DFT results

Compound	Case	Functional	Remark	Isotropic ²⁷Al hyperfine coupling a [MHz]	Axial ²⁷Al hyperfine coupling b (A∥ = a + 2b) [MHz]
2H-AlN	vacancy–Y complex (V_N–Y_Al), charge +2, spin 1/2, about Cs symmetry, nucleus: Al with 3 N at 1.82 to 1.85 Å, with the most spin, mean of 2 alike	DD-PBE0 on HSE06 geometries	the isotropic part lacks core polarization	63.3	14.4
α-Al2O3	vacancy–Y complex (V_O–Y_Al), charge +1, spin 1/2, about C1 symmetry, nucleus: Al with 5 O at 1.79 to 1.98 Å, 2.94 Å from the atom with the most spin	PBEsol on HSE06 geometries	the isotropic part lacks core polarization	57.8	8.12